Computed values

We ran r2SCAN on the (110) surface of NiO2F [C2221] (7.9 Å film) and found that its ionization potential is 5.68 eV.

We ran HSE12 on the (1 1 0) orthorhombic Cu2HgGeS2Se2 surface [#42] (11.2-Å-thick slab) and found that its calculated Eg^dir is 0.417 eV.